Calculations on ZrSiC2 in P63mc with SCAN (remark: doubtful: it includes the strain energy of another functional's geometry) yield an energy of formation of -0.08 eV/atom.
With MACE-MPA-0 (machine-learned potential), we obtain for monoclinic H<sub>2</sub>CdTiO<sub>4</sub> in Pm, No. 6 an energy of formation of -1.93 eV/atom.
Calculations on cubic NaSb in Fm-3m, No. 225 with MS2 (remark: doubtful: it includes the strain energy of another functional's geometry) yield an energy of formation of 0.31 eV/atom. Experiment gives NaSb (monoclinic, P21/c) a formation enthalpy of -15.8 kcal/mol, or -0.343 eV/atom (298 K).
With optB88-vdW, we obtain for orthorhombic Au<sub>2</sub>Cu<sub>2</sub>In<sub>3</sub>Sn in Pmm2, No. 25 (remark: doubtful: it includes the strain energy of another functional's geometry) an energy of formation of -0.05 eV/atom.